Pb (space group Fm-3m) by LAK (remark: not checked against measurements; the lattice has imaginary phonons at 295 K in one or more functionals) => total Fermi surface area, summed over both spins 36.9 Å⁻², average Fermi velocity 14.8 ×10⁵ m/s, N(E_F) 0.493 states/(eV atom)